Within PBEsol, La3MnAl2O9 (P4/mmm) is found to have a largest local spin magnetic moment μ_spin of 3.369 μ_B.
TaNbN (P4/nmm) (-0.8% uniaxial strain along [110]) was studied in PBEsol, where its unit-cell parameter a equals 3.113 Å, its c lattice constant equals 7.933 Å, its ρ equals 12.44 g/cm³, its average nearest-neighbour interatomic distance equals 2.207 Å, its shortest center-to-vertex distance in the N coordination polyhedron equals 2.205 Å and its longest N bond length in the first coordination shell equals 2.232 Å.
Within r2SCAN, ordered Mg0.375Zn0.625S (Pm) (-1% (100) biaxial strain) is found to have a longest Zn bond length in the first coordination shell of 2.374 Å and an ε_zz (z normal to the (100) plane) of 0.908 %.
Within RPBE, a 2D sheet of CdPb3O4 (remark: doubtful) is found to have a harmonic average of the effective mass of holes over crystal directions of 2.174 m_0.
Within SevenNet-l3i5 (machine-learned potential), BaSrRu2O6 (Imm2) (+2% biaxial strain in the (001) plane, other dimensions held) is found to have an energy relative to the unstrained structure of 11.75 meV per atom and an average in-plane stress (σ_xx + σ_yy)/2 (tensile > 0) of 6.974 GPa.
Within r2SCAN, ZrWC2 (P4/mmm) is found to have a bulk modulus B_0 of 300 GPa.
Within PBEsol, Fe3CoS2Se2 (Pm) (-3% uniaxial strain along [100]) is found to have a calculated E_g of 0.00 eV.
perovskite RbMnF3 was studied in r2SCAN, where its bulk modulus B_0 equals 72 GPa. In experiments on RbMnF3 (Pm-3m), the bulk modulus is 67.5 GPa (adiabatic).